Simulation summary

[unimolecular rate theory on CCSD(T)//PBE0-D3(BJ)] gaseous CO, 10 Pa in 100 Pa of N2 (remark: the same calculation in ωB97M-V missed its lab check on main-group rates): decadic logarithm of the maximum total rate coefficient for single-step unimolecular decomposition in s⁻¹ at 100 °C = -140.6, decadic logarithm of the maximum total rate coefficient for single-step unimolecular decomposition in s⁻¹ at 200 °C = -109.4, decadic logarithm of the maximum total rate coefficient for single-step unimolecular decomposition in s⁻¹ at 300 °C = -89.2, decadic logarithm of the maximum total rate coefficient for single-step unimolecular decomposition in s⁻¹ at 400 °C = -74.9
[unimolecular rate theory on r2SCAN-D4//PBE0-D3(BJ)] gaseous CHCCHCHCCH, 10 Pa in 100 Pa of N2 (remark: the same calculation in ωB97M-V missed its lab check on main-group rates; faster routes may be missing): decadic logarithm of the maximum total rate coefficient for single-step unimolecular decomposition in s⁻¹ at 100 °C = -37.1, decadic logarithm of the maximum total rate coefficient for single-step unimolecular decomposition in s⁻¹ at 200 °C = -25.5, decadic logarithm of the maximum total rate coefficient for single-step unimolecular decomposition in s⁻¹ at 300 °C = -17.9, decadic logarithm of the maximum total rate coefficient for single-step unimolecular decomposition in s⁻¹ at 400 °C = -12.6, temperature for an upper-limit total one-step unimolecular decomposition rate of 0.01 s⁻¹ = 755 °C
[unimolecular rate theory on r2SCAN-D4//PBE0-D3(BJ)] gaseous AlClF2, 10 Pa in 100 Pa of N2 (remark: the same calculation in ωB97M-V missed its lab check on main-group rates): decadic logarithm of the maximum total rate coefficient for single-step unimolecular decomposition in s⁻¹ at 100 °C = -52.5, decadic logarithm of the maximum total rate coefficient for single-step unimolecular decomposition in s⁻¹ at 200 °C = -38.7, decadic logarithm of the maximum total rate coefficient for single-step unimolecular decomposition in s⁻¹ at 300 °C = -29.8, decadic logarithm of the maximum total rate coefficient for single-step unimolecular decomposition in s⁻¹ at 400 °C = -23.5
[unimolecular rate theory on ωB97M-V//PBE0-D3(BJ)] gaseous RuH2(PF3)4, 10 Pa in 100 Pa of N2 (remark: this method missed its lab check on main-group rates): decadic logarithm of the maximum total rate coefficient for single-step unimolecular decomposition in s⁻¹ at 100 °C = -6.3, decadic logarithm of the maximum total rate coefficient for single-step unimolecular decomposition in s⁻¹ at 200 °C = -1.0, decadic logarithm of the maximum total rate coefficient for single-step unimolecular decomposition in s⁻¹ at 300 °C = 2.5, decadic logarithm of the maximum total rate coefficient for single-step unimolecular decomposition in s⁻¹ at 400 °C = 5.0, temperature for an upper-limit total one-step unimolecular decomposition rate of 0.01 s⁻¹ = 175 °C
[unimolecular rate theory on r2SCAN-D4//PBE0-D3(BJ)] gaseous CHCF, 10 Pa in 100 Pa of N2 (remark: the same calculation in ωB97M-V missed its lab check on main-group rates; faster routes may be missing): decadic logarithm of the maximum total rate coefficient for single-step unimolecular decomposition in s⁻¹ at 100 °C = -60.2, decadic logarithm of the maximum total rate coefficient for single-step unimolecular decomposition in s⁻¹ at 200 °C = -44.7, decadic logarithm of the maximum total rate coefficient for single-step unimolecular decomposition in s⁻¹ at 300 °C = -34.6, decadic logarithm of the maximum total rate coefficient for single-step unimolecular decomposition in s⁻¹ at 400 °C = -27.6
[unimolecular rate theory on CCSD(T)//PBE0-D3(BJ)] gaseous O2, 10 Pa in 100 Pa of N2 (remark: the same calculation in ωB97M-V missed its lab check on main-group rates; the program warned about an electronic state): decadic logarithm of the maximum total rate coefficient for single-step unimolecular decomposition in s⁻¹ at 100 °C = -59.2, decadic logarithm of the maximum total rate coefficient for single-step unimolecular decomposition in s⁻¹ at 200 °C = -45.3, decadic logarithm of the maximum total rate coefficient for single-step unimolecular decomposition in s⁻¹ at 300 °C = -36.2, decadic logarithm of the maximum total rate coefficient for single-step unimolecular decomposition in s⁻¹ at 400 °C = -29.8
[unimolecular rate theory on CCSD(T)//PBE0-D3(BJ)] gaseous MoF4, 10 Pa in 100 Pa of N2 (remark: the same calculation in ωB97M-V missed its lab check on main-group rates): decadic logarithm of the maximum total rate coefficient for single-step unimolecular decomposition in s⁻¹ at 100 °C = -43.0, decadic logarithm of the maximum total rate coefficient for single-step unimolecular decomposition in s⁻¹ at 200 °C = -30.4, decadic logarithm of the maximum total rate coefficient for single-step unimolecular decomposition in s⁻¹ at 300 °C = -22.4, decadic logarithm of the maximum total rate coefficient for single-step unimolecular decomposition in s⁻¹ at 400 °C = -17.0
[unimolecular rate theory on r2SCAN-D4//PBE0-D3(BJ)] gaseous BH2I, 10 Pa in 100 Pa of N2 (remark: the same calculation in ωB97M-V missed its lab check on main-group rates): decadic logarithm of the maximum total rate coefficient for single-step unimolecular decomposition in s⁻¹ at 100 °C = -36.8, decadic logarithm of the maximum total rate coefficient for single-step unimolecular decomposition in s⁻¹ at 200 °C = -26.6, decadic logarithm of the maximum total rate coefficient for single-step unimolecular decomposition in s⁻¹ at 300 °C = -20.0, decadic logarithm of the maximum total rate coefficient for single-step unimolecular decomposition in s⁻¹ at 400 °C = -15.4